Calculated properties

formula	symmetry	method	result
KAg3F6	Cmmm	DFT-r2SCAN	density of states within about 0.2 eV of the Fermi level 0.442 states/eV per atom
delta-tantalum nitride	Fm-3m	DFT-PBEsol	density of states within about 0.2 eV of the Fermi level 0.408 states/eV per atom; mean Fermi velocity 9.952 10⁵ m/s